First-principles data

K4Br3Cl [Im-3m], O substituting for Br, 1 in 12; GGA-PBEsol; energy of substitution 3.05 eV
AlBN<sub>2</sub> [Cm, monoclinic], neutral point defect V<sub>Al</sub> (5-fold site), -0.5% biaxial epitaxial strain on (001) (ordered-phase indexing), 32-atom simulation cell; GGA-PBE; mean radial shift ⟨Δr⟩ of the defect's first neighbours (negative if inward) 0.009 Å; maximum atomic displacement in the host lattice 0.550 Å
Mg<sub>6</sub>CdZnO<sub>8</sub> [P2/m, monoclinic], neutral point defect H<sub>i</sub>, periodic cell with 32 atoms; HSE06+D3(BJ); calculated largest E<sub>g</sub> near the Fermi energy 2.740 eV; calculated occupied-unoccupied gap 0.372 eV; cell spin magnetic moment 0.997 μ_B; maximum spin magnetic moment on a single atom 0.176 μ_B
TiNbNi<sub>2</sub>Al<sub>4</sub> [Pmm2, orthorhombic]; r²SCAN; mean density of states in a window of roughly ±0.4 eV centred on E<sub>F</sub> 0.684 states/eV per atom